Computed values

Task: estimate the DFT (PBE) result for a 2D sheet of TaS₂ (two monolayers stacked with a 180° twist, sulfur above sulfur).
Answer: work function φ 5.9 eV